Computed values

RPBE gives cobalt diffusion in bulk face-centered cubic rhodium (remark: the same calculation in r2SCAN missed its lab check) a migration barrier of the Co_Rh–V_Rh complex of 1.52 eV.